Calculated properties

1. (1 1 0) InTaF6 surface (Fm-3m, no. 225), terminated by 2 F over InTaF2: r²SCAN surface energy 0.1 J m-2
2. (11-23) Na2Mn3Cl8 surface (R-3m, no. 166), terminated by 0.5 Cl (out of 2 Cl) over half a layer of Mn, 1.5 Cl (out of 2 Cl) and Cl: r2SCAN+U surface energy 0.2 J m-2
3. SrAg2Sn2 (I4/mmm), (103) surface, ending in Ag over Sn: r²SCAN surface energy 0.6 J m-2
4. (0 0 1) Sr2Pd surface (Pnma, no. 62), terminated by Sr over Pd, Sr and Sr: r²SCAN surface energy 0.4 J m-2
5. (1 1 0) beta-cobalt tetraborate surface, terminated by BO over 3 O: r2SCAN+U surface energy 0.6 J m-2
6. (0 0 1) YCuS2 surface (Pnma, no. 62), terminated by Cu over half a layer of S and 2 Y: r²SCAN surface energy 0.6 J m-2
7. (0001) HfSe surface (P-6m2, no. 187), terminated by half a layer of Se over Hf: r²SCAN surface energy 1.5 J m-2
8. AuRhS2 (R-3m), (01-15) surface, ending in half a plane of Au over S: r²SCAN surface energy 0.9 J m-2